Simulation summary

compound; symmetry; case; method; average volume per atom [A^3/atom]
TiTaNbCo₉; P4mm; -; GGA-PBEsol; 11
In₂GeSiO₇; Cm; (001)-plane biaxial strain: -1.5%; GGA-PBEsol; 12
SrSn2Sb2; P-3m1; -; SevenNet-l3i5 (machine-learned potential); 34
Sn₈Ge₇C; F4̄3m; -; GGA-PBEsol; 27